DFT results

PBEsol run on ordered Ba0.75Sr0.25Cl2 (Pm-3m) finished: me* = 0.61 m0
PBEsol run on ZrGeO4 (I4_1md) finished: me* = 0.37 m0
TASK run on Rb3NbO4 (I4/mmm) (remark: doubtful) finished: me* = 0.51 m0
PBEsol run on KRb2YI6 (R-3) (remark: doubtful) finished: me* = 2.26 m0